Simulation summary

| Formula | Symmetry | Case | Method | Remark | Result |
|---|---|---|---|---|---|
| m-HfO2 | - | Sc_Hf-Sc_Hf, charge-state-specific ground-state geometry | hybrid DFT (HSE06) | the pair may not be bound; its two charges lie on unlike sites or axes; not checked against measurements | transition level above valence band (0/-2) 1.26 eV; pressure coefficient of the transition level's height above the valence band (0/-2) 6 meV/GPa; pressure coefficient of the transition level's depth below the conduction band (0/-2) -5 meV/GPa |
| antimonselite (Sb2Se3) | - | Au_Sb defect, Wyckoff position 4c, coordinated by 6 Se at an average distance of 2.95 Å | hybrid DFT (HSE06) | spin-orbit coupling matters here, and is left out; less sure for a partly filled d or f shell; a charge may not be stable | transition level above valence band (+4/0) 0.23 eV; transition level below conduction band (+4/0) 1.21 eV; transition level above valence band (0/-1) 0.62 eV; transition level below conduction band (0/-1) 0.82 eV; transition level above valence band (-1/-2) 0.71 eV; transition level below conduction band (-1/-2) 0.74 eV |
| alpha-Al2O3 | R-3c, rhombohedral | V_O-Y_Al, M_tot = 0 μ_B at q = +2, M_tot = 1 μ_B at q = +1, metastable state at q = +1 | DD-r2SCAN | - | transition level above valence band (+2/+1) 4.75 eV; transition level below conduction band (+2/+1) 5.40 eV |
| alpha-quartz SiO2 | P3_221, trigonal | H_i-F_O, total magnetic moment 1 μB for q = +1 and 0 μB for q = 0 | hybrid DFT (HSE06) | one charge is never the lowest (negative U) | transition level above valence band (+1/0) 1.19 eV; transition level below conduction band (+1/0) 6.63 eV |
| monoclinic ZrO2 | P2_1/c, monoclinic | Ag_Zr defect, total magnetic moment 1 μB for q = 0 and 0 μB for q = -1 | HISS | one charge is never the lowest (negative U); the same atoms are lower as another defect; this method missed its lab check | transition level above valence band (0/-1) 1.64 eV; transition level below conduction band (0/-1) 4.50 eV |
| Pb_Se in free-standing monolayer 2H-MoSe2 | - | - | hybrid DFT (HSE06) | the defect holds the carrier little better than the perfect sheet does; such values missed their lab check | transition level above valence band (-1/-2) 2.26 eV; transition level below conduction band (-1/-2) -0.28 eV; transition level relative to the vacuum level (-1/-2) -3.46 eV |
| NO_Se in free-standing monolayer 1T-PtSe2 | - | - | r2SCAN+rVV10 + spin-orbit coupling | such values missed their lab check | transition level above valence band (+1/0) -0.26 eV; transition level below conduction band (+1/0) 1.65 eV; transition level relative to the vacuum level (+1/0) -6.01 eV |
| paraguanajuatite (Bi2Se3) | - | Au_i defect | r2SCAN+rVV10 with HSE06 band edges + a hydrogenic model with r2SCAN's band mass | a lower state may be missing; spin-orbit coupling matters here, and is left out; less sure for a partly filled d or f shell; this method missed its lab check | transition level above valence band (+1/0) 0.81 eV; transition level below conduction band (+1/0) 0.00 eV |